compound & space group & case & functional & result \\
\hline
manganese chromate (MnCrO4) & Cmcm & - & r2SCAN+U and HSE06 & high-frequency dielectric constant ε_∞ 5.13; ionic contribution to the dielectric constant 4.27; real part of the refractive index 2.26; refractive index anisotropy (Δn) 0.275; sub-bandgap reflectance 0.150; electronic contribution to the polarizability 10.5 Å³ per formula unit \\
CuBS2 & I-42d & electrons & r2SCAN+SOC & 300 K Seebeck coefficient when doped to 1e+18 carriers per cubic centimeter -396 μV/K; 300 K Seebeck coefficient when doped to 1e+19 carriers per cubic centimeter -206 μV/K; 300 K Seebeck coefficient when doped to 1e+20 carriers per cubic centimeter -70 μV/K; 300 K Seebeck coefficient when doped to 1e+21 carriers per cubic centimeter -42 μV/K \\
ZrBeSi & P63/mmc & holes & HSE06+SOC & 600 K Seebeck coefficient when doped to 1e+18 carriers per cubic centimeter -16 μV/K; 600 K Seebeck coefficient when doped to 1e+19 carriers per cubic centimeter -15 μV/K; 600 K Seebeck coefficient when doped to 1e+20 carriers per cubic centimeter -8 μV/K; 600 K Seebeck coefficient when doped to 1e+21 carriers per cubic centimeter 43 μV/K \\
Hf4AlAs & I422 & - & r2SCAN meta-GGA & phonon energy at 50% accumulation of the 77 K electrical resistivity 13 meV \\